an isolated system of one neutral calcium atom and one neutral lead atom (lowest potential curve found, separated-atom asymptote set to zero) was studied in scalar-relativistic Hartree-Fock (remark: not checked against measurements), where its interaction energy at a separation of 0.7 Å equals 759.3 eV, its interaction energy at a separation of 0.8 Å equals 464.8 eV and its interaction energy at a separation of 0.9 Å equals 298.1 eV.
A B-for-Si substitution neighboring a F-for-O substitution in α-quartz SiO2 (space group P3_221) (charge 0, C1 symmetry, atom: the defect's B, with 3 O as neighbours) was studied in DFT-r2SCAN, where its highest local vibrational mode (LVM) frequency with only this atom allowed to move equals 1128 cm-1, its Einstein wavenumber along the intermediate principal axis (all other atoms fixed) equals 1107 cm-1 and its Einstein-oscillator wavenumber ν̃_E for one atom vibrating along its axis of smallest force constant in an otherwise rigid lattice equals 571 cm-1.
Within ωB97M-V//r2SCAN+rVV10, the etch step (*Si)2SiBr2 + HBr(g) → (*Si)SiBr3 + *SiH (HBr breaking the Si-Si back bond; once the site has reacted with 1 HBr) on (2×1) Si(100) with Br on every dimer atom, one each (1.18 nm² surface cell) (remark: r2SCAN+rVV10 missed its lab check on barriers; a lower path may exist; includes the strain of a crowded layer) is found to have a reaction barrier with respect to the adsorbed reactant of 2.04 eV, a ΔETS (relative to the separated reactants) of 1.81 eV, an activation energy of the reverse reaction of 2.32 eV and an overall activation energy, taken as the largest climb from any state to a later one of 2.04 eV.
Within r2SCAN+rVV10, a polar Pca2_1 Hf0.5Zr0.5O2(001) slab between the Ti faces of two TiN(111) electrodes shorted together (8 cation planes thick, ordered alloy, rock-salt TiN strained to fit the film, abrupt single-domain model, polarization counted from cubic fluorite, polarized from bottom to top, with one O vacancy between cation planes 6 and 7 from the bottom, on a site that is threefold in the bulk, one per 79 Å², neutral cell, planes counted from the interface that the polarization points away from) (remark: not checked against measurements; the film became distorted at an interface) is found to have an out-of-plane polar cation–anion displacement in cation layer 2 of 0.26 angstrom, an out-of-plane polar cation–anion displacement in cation layer 3 of 0.27 angstrom, an out-of-plane polar cation–anion displacement in cation layer 4 of 0.27 angstrom, an out-of-plane polar cation–anion displacement in cation layer 5 of 0.27 angstrom, an out-of-plane polar cation–anion displacement in cation layer 6 of 0.27 angstrom and an out-of-plane polar cation–anion displacement in cation layer 7 of 0.17 angstrom.
Ge-doped puckered SnS monolayer, Ge on the Sn sublattice, free-standing was studied in DFT-HSE06 (remark: the defect holds the carrier little better than the perfect sheet does; one charge is never the lowest in HSE06 (negative U); such values missed their lab check), where its (0/+) defect level above the top of the valence band equals -0.09 eV, its (0/+) defect level below the bottom of the conduction band equals 2.32 eV and its (+1/0) charge transition level relative to the vacuum level equals -5.30 eV.
Within ωB97M-V/SMD//B3LYP-D4 with 12 explicit outer waters and a learned potential's vibrations, the aqueous conversion of [In(CH3S)(H2O)5]²⁺ (octahedral, singlet, ligand bound by 1 thiol S) to [In(CH3S)(H2O)6]²⁺ (pentagonal bipyramidal, singlet, ligand bound by 1 thiol S) (balanced by liquid water; ligand, in any protonation state: methanethiolate) (remark: not checked against measurements; unsure by about 10 kJ/mol) is found to have a standard Gibbs energy change (ΔG°, 25 °C) of 27.0 kJ mol⁻¹.
Within rev-vdW-DF2, an ordered monolayer of the sulfonic acid C8H18O3S (R-SO3H → RSO3* + ½ H2, R = octyl) on bare Mo(110) (3.58 molecules per nm², 1 per cell) (remark: this kind of calculation missed its lab check) is found to have a monolayer thickness (top atom of the uncoated surface to top atom of the molecules, excluding H) of 9.7 angstrom.
B substituting for C at the Si-core basal-plane 90° Shockley partial in SiC (space group P6_3mc) (4H polytype, Burgers vector 1/3⟨1-100⟩, line along ⟨11-20⟩, glide plane (0001), core structure: glide set, with the single-period reconstruction, one defect per 12.3 Å of line) was studied in HSE06 on r2SCAN geometries (remark: not checked against measurements), where its ground-state charge of the core-segregated defect with EF at the middle of the band gap equals -1 e, its equilibrium charge state q in the bulk for EF = E_VBM + Eg/2 equals -1 e, its ε(+1/-1) − E_VBM,bulk at the core equals 1.54 eV, its ε(+1/0) − E_VBM in the bulk equals 0.01 eV and its ε(0/-1) − E_VBM in the bulk equals 0.59 eV.
Within transition-state theory on r2SCAN+rVV10, the reaction [C6H6N]* + Mo(PhEt)2 → [C6H6N]Mo(PhEt)* + PhEt (Mo(PhEt)2 = bis(ethylbenzene)molybdenum) at a full inhibitor layer of aniline (bound by aniline → C6H6N* + ½ H2; 4.5 per nm²), less one molecule per cell, on TiN(100) (clean surface) (cell footprint 1.78 nm², gas pressure set to 10 Pa) (remark: not checked against measurements; a structure isn't fully relaxed; no saddle was found; the products lie above the transition state; with estimated vibrations) is found to have a log10(net TOF / s⁻¹) at 150 °C, without competing reactions of -12.8, a log10(net TOF / s⁻¹) at 250 °C, without competing reactions of -10.1 and a log10(net TOF / s⁻¹) at 350 °C, without competing reactions of -8.3.
gaseous IrCl2(NH2) (name: amidodichloroiridium) was studied in B2GP-PLYP-D3(BJ)//ωB97X-D3(BJ) (remark: not checked against measurements), where its vertical IP equals 8.62 eV, its adiabatic ionization energy equals 8.56 eV, its electron affinity at the fixed neutral geometry equals 1.51 eV, its EA (adiabatic) equals 2.22 eV and its anion vertical electron detachment energy (VEDE) equals 2.76 eV.
an isolated system of one neutral tellurium atom and one neutral cesium atom (lowest state identified, spin-unrestricted SCF) was studied in scalar-relativistic r2SCAN, where its excess of α over β electrons at an interatomic distance of 1.6 Å equals 1, its excess of α over β electrons at an interatomic distance of 1.8 Å equals 1, its excess of α over β electrons at an interatomic distance of 2 Å equals 1, its excess of α over β electrons at an interatomic distance of 2.2 Å equals 1, its excess of α over β electrons at an interatomic distance of 2.4 Å equals 1 and its excess of α over β electrons at an interatomic distance of 2.6 Å equals 1.
Within LAK on r2SCAN geometries, an O atom (bonded to 1 In and 3 Zn; 3.53 Å from the defect) at an O vacancy holding one H (charge +1; as H on metal; the missing O was bonded to 2 In, 1 Ga and 1 Zn; nearest metals Zn at 2.1 Å, Ga at 2.2 Å, In at 2.6 Å, In at 2.7 Å and Ga at 3.3 Å) in InGaZnO4 (amorphous, low density, 4.75 g/cm³) (remark: such values missed their lab check; a learned potential made the glass) is found to have a ¹⁷O C_Q of -1.46 MHz.
Within transition-state theory on rev-vdW-DF2//r2SCAN+rVV10, HfCl4 adsorbed on a full inhibitor layer of acetic acid (bound by AcOH → C2H3O2* + ½ H2; 6.7 per nm²) on clean (111) surface of copper (1.48 nm² supercell) (remark: not checked against measurements; the inhibitors move aside, over an unknown barrier; with estimated vibrations) is found to have an activation energy of non-dissociative desorption at 250 °C (Arrhenius) of 0.65 eV, a log10 of the molecular desorption rate constant in s⁻¹ at 150 °C of 8.2, a log10 of the molecular desorption rate constant in s⁻¹ at 250 °C of 9.7 and a log10 of the molecular desorption rate constant in s⁻¹ at 350 °C of 10.7.
Within rev-vdW-DF2, substitutional Nb at the Ni site 1.7 Å below the Ni/Si-terminated NiSi(111) surface (axes chosen so that b < a < c) (remark: this method missed its lab check on pure metals; metastable, as a structure with a displaced host atom lies lower) is found to have an energy to replace one nickel atom with niobium, using solid niobium and ferromagnetic solid nickel as reservoirs of 1.37 eV and a seg. energy (ref. like site at depth 4.0 Å, negative favors this site) of -0.28 eV.
gaseous HfCl(OH)2 (name: chlorodihydroxohafnium) was studied in r2SCAN-D4//ωB97X-D3(BJ) (remark: not checked against measurements), where its vertical IP equals 7.24 eV, its adiabatic ionization energy equals 6.92 eV, its electron affinity at the fixed neutral geometry equals 0.44 eV, its EA (adiabatic) equals 0.62 eV and its anion vertical electron detachment energy (VEDE) equals 1.11 eV.
A P-for-N substitution in wurtzite AlN (charge state 0, orientational average) was studied in PBEsol (partly with r2SCAN force constants) + T-matrix and Boltzmann transport (remark: the same calculation in r2SCAN missed its lab check), where its defect density threshold for 10% suppression of κph at T = 300 K equals 6.6e+18 cm^-3 and its defect density threshold for 50% suppression of κph at T = 300 K equals 1.1e+20 cm^-3.